[r2SCAN+rVV10] α-cristobalite SiO2(101), θ(F) = 4.9 nm⁻², etch step F2(g) → 2 F (near the surface, with no covalent bond to it), with none of the surface's bonds parted, where F isn't free, but shares its unpaired electron with O, 2.0 Å away (the first reaction of F2 near the Si-O back bond of (*O)SiF3; once the site has reacted with 2 HF), 1.63 nm² cell (remark: this method missed its lab check on barriers; a spin crossing wasn't calculated; another bond may react more easily; its electronic state is in doubt): reaction barrier with respect to the adsorbed reactant = 0.97 eV, transition-state energy vs. reactants at infinite separation = 0.79 eV, reverse activation energy = 0.09 eV, maximum energy climb along the reaction path, from any state to a later one = 0.97 eV